crystal	system	theory	remark	result
wurtzite-phase Zn0.67Mg0.33O (0001) layer between two grounded Nb-terminated NbN (111) contacts	8 cation planes thick, ordered alloy with zigzag chains of the rarer cation, rock-salt NbN strained to fit the film, single domain, planes counted from the interface that the polarization points away from	r2SCAN+rVV10	not checked against measurements; an interface reacted	layer-projected DOS at the Fermi energy, cation layer 1 0.064 per eV per cation; layer-projected DOS at the Fermi energy, cation layer 2 0.0061 per eV per cation; layer-projected DOS at the Fermi energy, cation layer 3 0.0021 per eV per cation; layer-projected DOS at the Fermi energy, cation layer 4 0.0015 per eV per cation; layer-projected DOS at the Fermi energy, cation layer 5 0.0015 per eV per cation; layer-projected DOS at the Fermi energy, cation layer 6 0.0023 per eV per cation
hydroxylated wurtzite ZnO(0001), with 5.6 bridging OH per nm²	reaction O-H* + ZnEt2 → O-ZnEt* + C2H6 (first ligand exchange), 1.08 nm² cell	r2SCAN+rVV10	other bonds change too; the polar slab has an unscreened field	d(Zn-O) of the new bond, product 1.88 Å
La-doped wurtzite Al0.67Sc0.33N with La on 8.33% of cation sites	(0001) film, εxx = εyy = -3%, single SQS cell (Al28Sc16La4N48), single ferroelectric domain	DFT-PBEsol	not checked against measurements	stress-form piezoelectric constant (e33) 1.84 C m⁻²; stress-form piezoelectric constant (e31) -0.69 C m⁻²; stress-form piezoelectric constant (e15) -0.72 C m⁻²; effective thin-film piezoelectric coefficient e31,f -1.60 C m⁻²
bare Ru(0001) surface	reaction RuO4 → RuO3* + O* at a full inhibitor layer of butanal (bound by butanal → C4H7O* + ½ H2; 3.8 per nm²), less one molecule per cell,, 1.57 nm² supercell, gas pressure 10 Pa	transition-state theory on optB88-vdW//r2SCAN+rVV10	not checked against measurements; from a constrained structure, not a true saddle; its electronic state is in doubt; the inhibitors move aside, over an unknown barrier; the product can fall back, so it assumes a further step that takes 1 s; with estimated vibrations	log10(r_net / s⁻¹) per site at 150 °C, competing reactions neglected 2.0; log10(r_net / s⁻¹) per site at 250 °C, competing reactions neglected 1.7; log10(r_net / s⁻¹) per site at 350 °C, competing reactions neglected 1.5